DFT results

Formula, Symmetry, Theory, Result, expt.
CaAlSi, C2/m, PBEsol, mass density 2.29 g/cm³; DOS at the Fermi level 0.07 per eV per atom, -
monoclinic KSH, "P2_1/m, #11", r2SCAN, net magnetization 0.00 Bohr magnetons per atom, -
monoclinic Pb(SCN)2, "C2/c, #15", r2SCAN+rVV10, heat of formation 0.04 eV per atom, formation enthalpy 0.17036 eV/atom
monoclinic ScNbS2Br5, "C2/m, #12", r2SCAN+D4, net magnetization 0.00 Bohr magnetons per atom, -
tetragonal Tl2AcInTe4, "I-42m, #121", r2SCAN+rVV10, cell volume per atom 33.4 Å³/atom, -
orthorhombic CoFeVO4, "Imma, #74", r2SCAN+U, heat of formation -1.90 eV per atom, -
tetragonal CePd2Sn2, "P4/nmm, #129", r2SCAN, maximum local moment m_max 1.06 Bohr magnetons; magnetisation μ_0M 0.00 T; magnitude of the spin polarisation P at the Fermi energy 0.0 %; magnetic energy difference ΔE = E_other − E_FM (lowest-energy other order) -5 meV per magnetic atom, -
tetragonal SrPd2O4, "I4_1/a, #88", r2SCAN, mass density 6.52 g/cm³; energy above the convex hull of competing phases 48 meV atom⁻¹; atomization energy per atom 4.36 eV per atom; DOS at the Fermi level 0.34 per eV per atom, -
chalcopyrite CuBS2, -, r2SCAN+rVV10, mass density 4.13 g/cm³; energy above the convex hull of competing phases -23 meV atom⁻¹; atomization energy per atom 4.60 eV per atom, -
orthorhombic V3RhB4, "Pmmm, #47", PBE, mass density 6.67 g/cm³; energy above the convex hull of competing phases 47 meV atom⁻¹; atomization energy per atom 6.56 eV per atom; DOS at the Fermi level 0.78 per eV per atom, -
monoclinic Sr3PtCd5, "C2, #5", r2SCAN, cell volume per atom 27.4 Å³/atom, -
CuPt-ordered Ga2SbAs, -, HSE06, theoretical lowest direct bandgap 0.10 eV, "GaAs0.5Sb0.5 (alloy, F-43m): band gap 0.81 eV"
tetragonal Na2SO4, "I-4, #82", PBE, net magnetization 0.00 Bohr magnetons per atom, -
chalcopyrite CuAlS2, I-42d, HSE06, heat of formation -0.99 eV per atom, -
cubic Rb2AuRhCl6, "Fm-3m, #225", HSEsol, net magnetization 0.00 Bohr magnetons per atom, -
rhombohedral CoGaV3Se8, "R3m, #160", r2SCAN, maximum local moment m_max 1.58 Bohr magnetons; magnetisation μ_0M 0.22 T; magnetic energy difference ΔE = E_other − E_FM (lowest-energy other order) 4 meV per magnetic atom, -